a free-standing (100) film of 6 cation layers cut from polar orthorhombic (Pca21) Hf0.5Zr0.5O2, polar axis c, Hf and Zr in alternate planes, 1×2 cell, bare, doped with 2 Lu for Hf and 1 O vacancy per 51 Å² cell, dopants in the second cation layer at the face with the lower vacuum level before doping | PBEsol on r2SCAN+rVV10 geometries (remark: not checked against measurements; the doped film is only metastable) | Lu solution energy with bixbyite Lu2O3 as source and monoclinic HfO2 as sink 0.312 eV per Lu | doping-induced change in the work function difference between faces (initially higher vacuum-level face minus initially lower) -0.48 eV